DFT-HSE06 predicts that Al8N4AsP3 in Cm (remark: doubtful: it includes the strain energy of another functional's geometry) has an alloy formation enthalpy from the Pmn21 parent compounds Al2NP and Al2NAs of 2.443 meV/atom.